Calculated properties

Formula & System & Theory & Remark & log10 of the forward rate constant (s⁻¹) at 25 °C, starting from the adsorbed reactant & log10 of the forward rate constant (s⁻¹) at 250 °C, starting from the adsorbed reactant & log10 of the forward rate constant (s⁻¹) at 600 °C, starting from the adsorbed reactant \\
\hline
slab of Si(110) whose top-layer atoms are each capped with one H & etch step (*Si)(*SiH)2Si(OH) + H2O(g) + H2O(g) → (*Si)(*SiH)Si(OH)2 + *SiH2 + H2O(g) (H2O breaking the Si-Si chain bond, with a second H2O as the proton's relay), 1.25 nm² cell & transition-state theory on HSE06-D3(BJ)//r²SCAN+rVV10 with a CCSD(T) cluster correction & r2SCAN+rVV10 missed its lab check on barriers; a lower path may exist & -31.7 & -13.4 & -3.8 \\